DFT results

## V<sub>3</sub>W [Fm-3m]
HSE06 results
density of states within about 0.2 eV of the Fermi energy: 1.062 states/eV per atom
average v<sub>F</sub>: 5.566 10⁵ m/s

## Au<sub>4</sub>BaPt [Cmmm], at 1 GPa
SCAN+rVV10 results
density of states within about 0.2 eV of the Fermi energy: 0.272 states/eV per atom

## CaYPd4Al2 [P-6m2]
r2SCAN results
density of states within about 0.2 eV of the Fermi energy: 0.479 states/eV per atom

## Bi<sub>2</sub>CuLa [P4/nmm]
WC results
remark: doubtful
density of states within about 0.2 eV of the Fermi energy: 0.371 states/eV per atom

## CGe<sub>3</sub>PbSi<sub>3</sub> [Pmm2]
PBEsol results
density of states within about 0.2 eV of the Fermi energy: 0.025 states/eV per atom
Voigt–Reuss–Hill shear modulus: 51.58 GPa
polycrystalline Young's modulus (Hill): 127.7 GPa
polycrystalline Poisson's ratio ν (Hill average): 0.237
longitudinal sound velocity v<sub>l</sub> (polycrystalline): 5.288 km/s
transverse acoustic velocity v<sub>T</sub> in polycrystalline form: 3.103 km/s

## MgRhCu2 [I-4m2], on the lattice of MgAgCu2
r2SCAN results
density of states within about 0.2 eV of the Fermi energy: 0.548 states/eV per atom
average v<sub>F</sub>: 4.625 10⁵ m/s
direction-averaged ω<sub>p</sub>: 5.046 eV
ħω_p,ab: 4.885 eV
ω<sub>p</sub> ∥ c: 5.354 eV
direction-averaged ρλ: 10.41 10⁻¹⁶ Ω m²

## LaNb<sub>2</sub>Ru<sub>3</sub> [P4/mmm]
r2SCAN results
density of states within about 0.2 eV of the Fermi energy: 0.610 states/eV per atom

## CGe<sub>3</sub>Pb<sub>2</sub> [Cm]
HSE06 results
density of states within about 0.2 eV of the Fermi energy: 0.081 states/eV per atom

## Mo<sub>3</sub>NbRu<sub>4</sub> [P-6m2]
PBEsol results
density of states within about 0.2 eV of the Fermi energy: 0.964 states/eV per atom

## Mn<sub>6</sub>N [P-31m], +1.6% biaxial strain in the (0001) plane, other dimensions held
HSE06 results
density of states within about 0.2 eV of the Fermi energy: 0.624 states/eV per atom
energy relative to the unstrained structure: 10.75 meV/atom
average of the two in-plane principal stresses (tension taken as positive): 11.02 GPa

## Au<sub>2</sub>SnTi [P4/mmm]
LDA results
density of states within about 0.2 eV of the Fermi energy: 0.665 states/eV per atom
average v<sub>F</sub>: 3.911 10⁵ m/s

## CNbZr [P-62m]
r2SCAN results
density of states within about 0.2 eV of the Fermi energy: 0.760 states/eV per atom